First-principles data

[r2SCAN+rVV10] YTe5 [Cmcm]: mean Bader charge (Y) = 1.75 e, mean Bader charge (Te) = -0.35 e
[r2SCAN] cubic tin monophosphide: mean Bader charge (Sn) = 0.92 e, mean Bader charge (P) = -0.92 e
[r2SCAN] Hf2BiBa3O9 [P-3m1]: mean Bader charge (Ba) = 1.59 e, mean Bader charge (Bi) = 2.21 e, mean Bader charge (Hf) = 2.68 e, mean Bader charge (O) = -1.37 e
[r2SCAN] Zr3Ni6Ge5 [Pmmn]: mean Bader charge (Zr) = 1.66 e, mean Bader charge (Ni) = -0.41 e, mean Bader charge (Ge) = -0.50 e
[r2SCAN+rVV10] AgPb4O4Cl [P4/n]: mean Bader charge (Ag) = 0.57 e, mean Bader charge (Pb) = 1.25 e, mean Bader charge (O) = -1.21 e, mean Bader charge (Cl) = -0.72 e
[r2SCAN] tantalum(V) oxide [Pmma]: mean Bader charge (Ta) = 3.08 e, mean Bader charge (O) = -1.23 e
[r2SCAN+U+rVV10] Tl3PbMn2Cl9 [P-3m1]: mean Bader charge (Tl) = 0.80 e, mean Bader charge (Pb) = 1.35 e, mean Bader charge (Mn) = 1.46 e, mean Bader charge (Cl) = -0.74 e
[r2SCAN+rVV10] Rb3Ce3GeS8 [R-3m]: mean Bader charge (Rb) = 0.82 e, mean Bader charge (Ce) = 1.95 e, mean Bader charge (Ge) = 0.93 e, mean Bader charge (S) = -1.15 e
[r2SCAN] ScRb3Si2O7 [P6_3/mmc]: mean Bader charge (Rb) = 0.84 e, mean Bader charge (Sc) = 2.19 e, mean Bader charge (Si) = 3.30 e, mean Bader charge (O) = -1.62 e
[r2SCAN] GaCaF6 [Fm-3m]: mean Bader charge (Ca) = 1.72 e, mean Bader charge (Ga) = 2.23 e, mean Bader charge (F) = -0.66 e
[r2SCAN+rVV10] NiO4F2 [Pca2_1]: mean Bader charge (Ni) = 1.49 e, mean Bader charge (O) = -0.03 e, mean Bader charge (F) = -0.69 e
[r2SCAN] Sc6Ni5Rh [Cmmm]: mean Bader charge (Sc) = 1.50 e, mean Bader charge (Ni) = -1.43 e, mean Bader charge (Rh) = -1.84 e